Computed values

Na(H2S)(SeH) (space group C2/m) was studied in r2SCAN+rVV10, where its E_f equals -0.39 eV atom⁻¹.

Na2MgAs2 (space group P4/mbm) was studied in r2SCAN+rVV10, where its calculated band gap Eg equals 0.00 eV.

Rb2K4CdP2Te (space group R-3m) was studied in DFT (r2SCAN), where its mass per unit volume equals 2.56 g/cm3, its formation energy with respect to competing phases equals 12 meV/atom and its cohesion energy equals 2.19 eV atom⁻¹.

Pt3RhO5 (space group P1) was studied in DFT (r2SCAN), where its E_f equals -0.58 eV atom⁻¹.

Within r2SCAN+rVV10, GeSeS (space group P-4) is found to have a volume per atom of 25.1 Å3/atom.

Within HSE06 fit to orders, LiCu2O2 (space group Pnma) (transition: Néel) is found to have a mean-field Néel temperature T_N from HSE06 energy mapping of 67 K, a paramagnetic Curie temperature θp by energy-mapping analysis with HSE06 of 48 K, a width of the magnon spectrum from mapping HSE06 energies of magnetic orders onto a spin model of 64 meV and a magnon speed from a fit to HSE06 energies of magnetic configurations of 5.1 km/s.

TlAgHgTe2 (space group Pnma) was studied in r2SCAN+rVV10, where its shear modulus of elasticity equals 13 GPa and its Young's modulus equals 34 GPa.

NiCo3Te8 (space group P-3m1) was studied in DFT (r2SCAN), where its shear modulus of elasticity equals 18 GPa and its Young's modulus equals 47 GPa.

Within r2SCAN+rVV10, CaAlC2 (space group P2_1/m) is found to have a volume per atom of 13.7 Å3/atom.

Within r2SCAN+rVV10, HgAsO3(10-12) (space group P-31m) is found to have a surface energy of 0.64 J/m².

Within r2SCAN+rVV10, BiInWSe5 (space group P1) is found to have a calculated band gap Eg of 0.65 eV.

NbPdZn2 (space group P4/nmm) was studied in DFT (r2SCAN), where its mass per unit volume equals 9.08 g/cm3, its formation energy with respect to competing phases equals 120 meV/atom, its cohesion energy equals 3.64 eV atom⁻¹ and its electronic DOS g(EF) equals 0.51 per eV per atom.